Si0.5Ge0.5(100)-(2×1):H with one H per dimer atom, Zr atom (in Cl3Zr; bonded to 3 Cl, and to Si of the surface) of the adsorbed product of the step Si-H* + ZrCl4 → Si-ZrCl3* + HCl, θ = 0.82 nm⁻² | r²SCAN+rVV10 (remark: one random arrangement of the alloy; the product may have lower forms) | shortest bond length Zr-Cl: 2.32 Å | longest bond length Zr-Cl: 2.33 Å | bond length Zr-Si (to the surface): 2.67 Å | height above the adsorbate-free surface's top heavy atom: 2.5 Å